Computed values

When I substituting for At in AtFr [Pm-3m, No. 221] (1 out of 16) is calculated with DFT-PBEsol, the energy of substitution is -0.34 eV.

We ran mBEEF on Pb substituting for Ge (site 1 of 5) in Ge5Si2Sn5 [P3m1, No. 156] (1 out of 15) (remark: doubtful: it includes the strain energy of another functional's geometry) and found that its energy of substitution is 0.42 eV.

We ran r²SCAN+rVV10 on S substituting for O (site 4 of 4) in Cu2GaInO4 [Imm2, No. 44] (1 out of 16) (remark: doubtful: it includes the strain energy of another functional's geometry) and found that its energy of substitution is 2.74 eV.

We ran MACE-MPA-0+D3(BJ) (machine-learned potential) on Co substituting for Cu in stannite Cu2ZnGeSe4 [I-42m] (1 in 8) and found that its energy of substitution is 0.54 eV.

We ran r²SCAN+SOC on Sn substituting for In (site 2 of 2) in YSc3In2N6 [Pm] (1 in 4) (remark: doubtful: it includes the strain energy of another functional's geometry) and found that its energy of substitution is 1.14 eV.

We ran DFT-PBEsol on Al substituting for Zn (site 1 of 3) in Mg2O7Zn5 [Imm2, No. 44] (1 out of 10) (remark: doubtful) and found that its energy of substitution is -2.67 eV.

We ran DFT (LDA) on Zr substituting for In (6-fold site) in In3Pt2 [P-3m1, No. 164] (1 out of 18) (remark: doubtful: it includes the strain energy of another functional's geometry) and found that its energy of substitution is -0.83 eV.

We ran AM05 on Ga substituting for W in wolframite-type O4WZn (1 out of 4) (remark: doubtful: it includes the strain energy of another functional's geometry) and found that its energy of substitution is 8.02 eV.

When Cd substituting for Zn in IrMg6Zn [I4/mmm, No. 139] (1 out of 9) is calculated with hybrid DFT (HSE06), the energy of substitution is 0.15 eV.

We ran hybrid DFT (HSE06) on Ca substituting for Mg in MgMoRh2 [P4/mmm, No. 123] (1 out of 8) and found that its energy of substitution is 1.50 eV.

When La substituting for Ba (site 2 of 2) in BaSb [P-62m] (1 in 18) is calculated with DFT-PBEsol (remark: doubtful), the energy of substitution is -0.05 eV.

We ran DFT (r2SCAN) on Al substituting for B in Mg2B [P-3m1] (1 in 18) and found that its energy of substitution is 2.69 eV.

When Zn substituting for Bi in BiLiSe4Sn2 [P2/m, No. 10] (1 out of 4) is calculated with r²SCAN+SOC (remark: doubtful: it includes the strain energy of another functional's geometry), the energy of substitution is -0.16 eV.

When Sn substituting for Bi in Bi2FeGd6 [P-62m, No. 189] (1 out of 6) is calculated with DFT (r2SCAN), the energy of substitution is 0.41 eV.

When Cs substituting for Ba in BaCu2O2 [I41/amd] (1 in 6) is calculated with DFT (r2SCAN), the energy of substitution is 3.01 eV.

When Ba substituting for Ca in BCaNPd [P4/nmm, No. 129] (1 out of 16) is calculated with DFT-PBEsol, the energy of substitution is 1.09 eV.